Task: estimate the RPBE result for Ba3GeTe4 [Pm-3m] (remark: without LO-TO splitting).
Answer: top zone-centre optical mode 113 cm⁻¹

Task: estimate the MACE-MPA-0 (machine-learned potential) result for CSi2O6 [C2] (remark: without LO-TO splitting).
Answer: top zone-centre optical mode 1142 cm⁻¹

Q: What does DFT-PBEsol give for ordered Sc0.6Ga0.4N [Immm] (in the unit cell of Sc3In2N5) (remark: without LO-TO splitting)?
A: The top zone-centre optical mode is 547 cm⁻¹.

Q: What does DFT-PBEsol give for PbB2GeO6 [R-3] (remark: without LO-TO splitting)?
A: The top zone-centre optical mode is 1221 cm⁻¹.

Task: estimate the DFT-PBEsol result for SnHfO4 [Cmmm] (+2.4% axial strain in the [100] direction) (remark: without LO-TO splitting).
Answer: top zone-centre optical mode 744 cm⁻¹

Q: What does DFT-PBEsol give for MgSrSe2 [R-3m] (-1.5% (0001) biaxial strain) (remark: without LO-TO splitting)?
A: The top zone-centre optical mode is 260 cm⁻¹.

Q: What does PET-OMat-S (machine-learned potential) give for MoTiH [Cm] (remark: without LO-TO splitting)?
A: The top zone-centre optical mode is 1770 cm⁻¹.

Q: What does DFT-PBE give for Si5Ge3 [P-43m] (remark: without LO-TO splitting)?
A: The top zone-centre optical mode is 454 cm⁻¹.